Computed values

Formula  Symmetry  Case  measured  Theory  Remark  Result
monoclinic cobalt phosphoselenide (CoPSe)  P2_1/c, monoclinic  +2.4% (100) biaxial strain, out-of-plane dimension fixed  -  HSE06  -  mean NN distance 2.261 Å; minimum first-shell coordination distance d_min of Co 2.227 Å; distance from Co to its farthest first-shell neighbor 2.437 Å
orthorhombic dizirconium silicide (Zr2Si)  Pnma, orthorhombic  -  Zr2Si (tetragonal, I4/mcm): band gap 0 eV (metallic, no gap)  TPSS  -  calculated band gap E_g 0.0 eV
HfTiO4  P4/nmm  -  HfTiO4 (orthorhombic, Pbcn): optical gap 3.42 eV (nanostructure, nanocrystalline sputtered film, allowed indirect transition, optical transmission)  HSE06  -  calculated band gap E_g 2.8 eV
hexagonal VZnGa  P6_3/mmc, hexagonal  -  -  r2SCAN  -  near-Fermi-level density of states (DOS, window half-width ≈ 0.2 eV) 0.564 states/eV per atom; degree of spin polarisation around E_F 6.13 %; highest spin magnetic moment among all atomic sites 1.651 μB
trigonal Cd2PtSSe2  P-3m1, trigonal  -  -  HSE06  doubtful: it includes the strain energy of another functional's geometry  ΔE_f -0.4 eV atom⁻¹
tetragonal Ti2RuNiBi2  I-42d, tetragonal  -  -  MACE-MPA-0 (machine-learned potential)  -  modulus of rigidity (Hill average) 32.64 GPa; Young's modulus E in the Hill approximation 89.78 GPa; elastic stiffness constant C11 182.4 GPa; elastic stiffness constant C12 89.10 GPa; elastic stiffness constant C13 88.48 GPa; elastic stiffness constant C33 182.9 GPa
HfZrIr2Co2Pb2  P-4m2  -  -  PBEsol  -  near-Fermi-level density of states (DOS, window half-width ≈ 0.2 eV) 0.615 states/eV per atom; degree of spin polarisation around E_F 30.48 %; modulus of rigidity (Hill average) 43.38 GPa; Young's modulus E in the Hill approximation 120.1 GPa; elastic stiffness constant C11 219.0 GPa; elastic stiffness constant C12 120.3 GPa
trigonal VMoS3Se  P3m1, trigonal  -  -  TM  doubtful: it includes the strain energy of another functional's geometry  ΔE_f -0.9 eV atom⁻¹
trigonal Ta3Ru3Cu4  P3m1, trigonal  -  -  MACE-MPA-0 (machine-learned potential)  without LO-TO splitting  highest-frequency Γ mode without LO–TO splitting 196 cm-1
Hg2ZnSTe2  I-4m2  -  -  r2SCAN  -  ΔE_f -0.3 eV atom⁻¹
tetragonal Mn4Pd3Ni  I4/mmm, tetragonal  -  -  PBEsol  -  near-Fermi-level density of states (DOS, window half-width ≈ 0.2 eV) 0.514 states/eV per atom; degree of spin polarisation around E_F -45.32 %; highest spin magnetic moment among all atomic sites 3.766 μB; magnetocrystalline anisotropy energy (MAE, easy axis positive) 0.003 meV atom⁻¹; magnetocrystalline anisotropy constant K (K > 0 for an easy axis) 0.038 MJ/m³; m_L (most magnetic element) 0.010 μB
tetragonal Fe5Ga2Al  I4/mmm, tetragonal  ferromagnetically ordered  -  PBEsol+SOC  -  net magnetic moment μ 0.9 μB per atom
orthorhombic Fe3Co2Pt6Ni  Amm2, orthorhombic  at 1.5 GPa  -  EAM (force field)  -  cell volume per atom 13 Å3/atom
trigonal Y2O  P-3m1, trigonal  with the lattice vectors of Sc2O  -  PBEsol  -  B_0 187 GPa
orthorhombic Mo3MnIr4  Cmmm, orthorhombic  with the lattice vectors of V3MnIr4  -  r2SCAN  -  net magnetic moment μ 0.3 μB per atom
rhombohedral Zn3Hg2STe4  R3m, rhombohedral  -  -  PBEsol  -  B_0 48 GPa
trigonal Rb2Li4UO6  P-3m1, trigonal  -  -  r2SCAN+D3(BJ)-ATM  -  ΔE_f -2.3 eV atom⁻¹
monoclinic Mn3Pt7  C2/m, monoclinic  -  -  r2SCAN  -  near-Fermi-level density of states (DOS, window half-width ≈ 0.2 eV) 0.714 states/eV per atom; degree of spin polarisation around E_F 13.70 %; highest spin magnetic moment among all atomic sites 4.088 μB
tetragonal Ta2CoPt2CuAl2  P-4m2, tetragonal  -  -  PBEsol+DMFT  -  calculated band gap E_g 0.0 eV
tetragonal CoFe3Ni4  P4/mmm, tetragonal  +1.5% shear deformation between [100] and [001]  -  PET-OMat-S (machine-learned potential)  -  energy relative to the unstrained structure 0.947 meV atom⁻¹; tangential stress 1.834 GPa
MgCd2Sc6Pb3  C2/m  -  -  PBEsol  without LO-TO splitting  highest-frequency Γ mode without LO–TO splitting 268 cm-1
Hf2TaPtS8  P3m1  -  -  optB88-vdW  -  cell volume per atom 21 Å3/atom
LaPdCuZn  R3m  -  -  HSE06  -  θ_D from the mean sound velocity 236.4 K
cubic TiRhCoPb  F-43m, cubic  -  -  HSE06  not the ground state  ν_VRH 0.354; longitudinal acoustic velocity (polycrystalline average) 4.600 km/s; transverse elastic wave velocity in the polycrystal 2.188 km/s; θ_D from the mean sound velocity 292.4 K